DFT results

Crystal & Symmetry & Theory & Remark & Density of states N(E) averaged over approximately EF ± 0.2 eV [states/eV per atom] \\
\hline
ordered Ga0.5Al0.5Bi & R3m & LDA & doubtful & 0.068 \\